Calculated properties

When monoclinic Ti7RhAl4C4 (space group #12) (dopants close together) is calculated with DFT-LDA (remark: doubtful: it includes the strain energy of another functional's geometry), the energy of the pair relative to the two isolated defects is -0.646 eV.

When triclinic Ca5H5BrCl9 (space group #1) (middle one of the dopant pairs) is calculated with GGA-PBEsol, the energy of the pair relative to the two isolated defects is 0.000 eV.

When triclinic Cd5CuZnSTe6 (space group #1) (large pair separation) is calculated with HSE06 hybrid DFT (remark: doubtful: it includes the strain energy of another functional's geometry), the energy of the pair relative to the two isolated defects is -0.065 eV.

When Pb4Sn4Se2SbTe5 (space group Cm) (close pair) is calculated with r2SCAN meta-GGA (remark: doubtful: the cell may not be fully relaxed), the energy of the pair relative to the two isolated defects is -0.054 eV.

When Mn4BeSn7 (space group Immm) (middle pair) is calculated with HSE03 (remark: doubtful: it includes the strain energy of another functional's geometry), the energy of the pair relative to the two isolated defects is -0.419 eV.

We ran r2SCAN meta-GGA on monoclinic ordered Cd1.5Zn6.5AuSe6Te3 (space group #8) (middle one of the dopant pairs) (remark: doubtful: the reference from which the result counts may be unsound) and found that its energy of the pair relative to the two isolated defects is -0.238 eV.

We ran PET-OMat-S (machine-learned potential) on Zn4In4PO9 (space group Cm) (far pair) and found that its energy of the pair relative to the two isolated defects is -0.640 eV.

We ran MACE-MPA-0+D3(BJ) (machine-learned potential) on trigonal Ga11GeSe6S6 (space group #157) (dopants close together) and found that its energy of the pair relative to the two isolated defects is -0.263 eV.